DFT results

Formula & System & Functional & Remark & log10(r/s⁻¹) per free site from the gas at 1 Torr and 400 °C & Common logarithm of the rate coefficient in s⁻¹ for reaction from the adsorbed state at T = 100 °C & Common logarithm of the rate coefficient in s⁻¹ for reaction from the adsorbed state at T = 200 °C & Common logarithm of the rate coefficient in s⁻¹ for reaction from the adsorbed state at T = 300 °C & Common logarithm of the rate coefficient in s⁻¹ for reaction from the adsorbed state at T = 400 °C \\
\hline
α-cristobalite SiO2(101) with 4.9 single silanols per nm² & reaction O-W(NtBu)2(NMe2)* + H2O → O-W(NtBu)(NHtBu)(NMe2)(OH)* (addition across a double bond; following O-H* + W(NtBu)2(NMe2)2 → O-W(NtBu)2(NMe2)* + HNMe2; the grafted W is bonded to one O of the surface), 1.63 nm² cell & transition-state theory on r²SCAN+rVV10 & not checked against measurements & 4.6 & 8.2 & 9.1 & 9.7 & 10.1 \\